DFT results

r2SCAN+rVV10//rev-vdW-DF2 run on surface reaction SiCl₃I(ads) → SiCl₂I(ads) + Cl(ads) on C49-TiSi₂(021) with Si termination (lattice parameters a < c < b) (remark: the same calculation in rev-vdW-DF2 missed its lab check) finished: Ea from the adsorbed reactant = 0.68 eV, transition-state energy relative to the gas-phase reactant = 0.24 eV
optB88-vdW//rev-vdW-DF2 run on *CH₃CH₂CH₃ → *CH₃CH₂CH₂ + *H over Rh(111) (remark: the same calculation in rev-vdW-DF2 missed its lab check) finished: Ea from the adsorbed reactant = 0.72 eV, transition-state energy relative to the gas-phase reactant = 0.22 eV
rev-vdW-DF2 run on the reaction C2H6* → 2 CH3* on Ni-terminated δ-Ni2Si(100) (axes b < a < c) (remark: this method missed its lab check) finished: Ea from the adsorbed reactant = 1.87 eV, transition-state energy relative to the gas-phase reactant = 1.49 eV
r2SCAN+rVV10//rev-vdW-DF2 run on reaction RuO(PhEt)* → Ru(PhEt)* + O* on Ru(10-15), PhEt: ethylbenzene (remark: the same calculation in rev-vdW-DF2 missed its lab check; the barrier may be too low, as DFT didn't follow the whole path) finished: Ea from the adsorbed reactant = 0.15 eV
optB88-vdW//rev-vdW-DF2 run on *CH₃O → *HCHO + *H on NbSi₂(101̄2) (Si-terminated) (remark: the same calculation in rev-vdW-DF2 missed its lab check) finished: Ea from the adsorbed reactant = 1.63 eV
rev-vdW-DF2 run on the reaction AlH3(N(CH3)3)* → AlH3* + N(CH3)3* on Mo(110) (remark: this method missed its lab check; the barrier may be too low, as DFT didn't follow the whole path; it probably has a faster way to split) finished: Ea from the adsorbed reactant = 1.39 eV, transition-state energy relative to the gas-phase reactant = -2.15 eV
optB88-vdW//rev-vdW-DF2 run on the reaction SiH4* → SiH3* + H* on Si-terminated tetragonal MoSi2(112) (remark: the same calculation in rev-vdW-DF2 missed its lab check) finished: Ea from the adsorbed reactant = 0.55 eV, transition-state energy relative to the gas-phase reactant = 0.28 eV
RPBE//rev-vdW-DF2 run on loss of the CF₃C(O)CC(CF₃)O ligand from adsorbed Ir(CF₃C(O)CC(CF₃)O)(CO)₂, giving Ir(CO)₂* + CF₃C(O)CC(CF₃)O*, on Ir(111) (remark: the barrier may be far too high, as the path may not begin at the reactant's lowest pose) finished: Ea from the adsorbed reactant = 0.36 eV
r2SCAN+rVV10//rev-vdW-DF2 run on CHNH(a) → CNH(a) + H(a) on HfN(100)-Hf/N (remark: the same calculation in rev-vdW-DF2 missed its lab check; the program warned about an electronic state) finished: Ea from the adsorbed reactant = 1.04 eV
rev-vdW-DF2 run on AlClF₂(a) → AlF₂(a) + Cl(a) on CoAl(110)-Al/Co (remark: this method missed its lab check) finished: Ea from the adsorbed reactant = 0.08 eV, transition-state energy relative to the gas-phase reactant = -1.93 eV
optB88-vdW//rev-vdW-DF2 run on *CH₃N(CH₃)CHCN(CH₃)CH₃ → *CH₃N(CH₂)CHCN(CH₃)CH₃ + *H over Co(0001) (remark: the same calculation in rev-vdW-DF2 missed its lab check) finished: Ea from the adsorbed reactant = 0.99 eV
optB88-vdW//rev-vdW-DF2 run on CH₂OH(ads) → CH₂(ads) + OH(ads) on Cu(111) (remark: the same calculation in rev-vdW-DF2 missed its lab check) finished: Ea from the adsorbed reactant = 0.96 eV